CuMoO3 (C2/c) by r²SCAN+U -> density ρ 6.40 g/cm3, decomposition energy (negative if stable) 94 meV atom⁻¹, total density of states (TDOS) at EF 0.14 per eV per atom
GeS2 (P42/nmc) by r²SCAN+rVV10 -> density ρ 3.42 g/cm3, cohesive energy Ec 3.78 eV/atom [experimental value: GeS2 (phase not stated): density 3.01 g/cm³, cohesive energy 3.63 eV per atom (heats of formation)]
U2TiC2 (C2) by r2SCAN -> density ρ 13.33 g/cm3, cohesive energy Ec 6.63 eV/atom, total density of states (TDOS) at EF 0.843 per eV per atom
Ni2Pd4CuAu (P4/mmm, No. 123) by r2SCAN -> density ρ 12.00 g/cm3, decomposition energy (negative if stable) 74 meV atom⁻¹, cohesive energy Ec 4.12 eV/atom, total density of states (TDOS) at EF 0.75 per eV per atom
Ga7B3 (Fm-3, No. 202) by r2SCAN -> density ρ 5.54 g/cm3, decomposition energy (negative if stable) 160 meV atom⁻¹, cohesive energy Ec 3.68 eV/atom, total density of states (TDOS) at EF 0.11 per eV per atom
RuSnSi2As5 (Pca2_1, No. 29) by r²SCAN+rVV10 -> density ρ 5.87 g/cm3, decomposition energy (negative if stable) 78 meV atom⁻¹, cohesive energy Ec 4.06 eV/atom, total density of states (TDOS) at EF 0.11 per eV per atom
LaAgMgSe3 (C2/m, No. 12) by r²SCAN+rVV10 -> density ρ 5.95 g/cm3, decomposition energy (negative if stable) 22 meV atom⁻¹, cohesive energy Ec 4.38 eV/atom
Sn2O (P-1, No. 2) by r²SCAN+rVV10 -> density ρ 5.78 g/cm3, decomposition energy (negative if stable) 133 meV atom⁻¹, cohesive energy Ec 4.10 eV/atom, total density of states (TDOS) at EF 0.01 per eV per atom
ScNiAg3Bi3 (P3m1) by r²SCAN+rVV10 -> density ρ 9.73 g/cm3, decomposition energy (negative if stable) 134 meV atom⁻¹, cohesive energy Ec 3.42 eV/atom, total density of states (TDOS) at EF 0.40 per eV per atom
La2CuSiN4 (I-4, No. 82) by r2SCAN -> density ρ 6.55 g/cm3, decomposition energy (negative if stable) 318 meV atom⁻¹, cohesive energy Ec 5.38 eV/atom
In2WO3 (P-1) by r2SCAN -> density ρ 7.83 g/cm3, cohesive energy Ec 5.07 eV/atom
TiW2Ni (P4/nmm, No. 129) by r2SCAN -> density ρ 13.52 g/cm3, decomposition energy (negative if stable) 60 meV atom⁻¹, cohesive energy Ec 6.48 eV/atom, total density of states (TDOS) at EF 0.70 per eV per atom
LiMn2O4 (Imma, No. 74) by r²SCAN+U -> density ρ 4.26 g/cm3, decomposition energy (negative if stable) 3 meV atom⁻¹ [experimental value: LiMn2O4 (spinel, Fd-3m): density 4.2 g/cm³]
Ti4O7 (P1, No. 1) by r²SCAN+U -> density ρ 4.26 g/cm3, decomposition energy (negative if stable) 4 meV atom⁻¹ [experimental value: Ti4O7 (triclinic, P-1): density 4.32 g/cm³ (X-ray density)]
GdS2 (P2_1/c, No. 14) by r2SCAN -> density ρ 5.91 g/cm3, decomposition energy (negative if stable) 5 meV atom⁻¹, cohesive energy Ec 5.29 eV/atom [experimental value: GdS2 (phase not stated): density 5.98 g/cm³ (x-ray)]
Y3N (P6_3/mcm, No. 193) by r2SCAN -> density ρ 4.66 g/cm3, decomposition energy (negative if stable) 105 meV atom⁻¹, cohesive energy Ec 5.16 eV/atom, total density of states (TDOS) at EF 0.51 per eV per atom